At4CsRb2Tl (Pmm2, orthorhombic)
functional: the RPA on the volume (on r2SCAN's orbitals)
volume by the RPA: 47.18 Å³ per atom

Li3WO4(OH) (P-1)
functional: the RPA on the volume (on r2SCAN's orbitals)
volume by the RPA: 9.03 Å³ per atom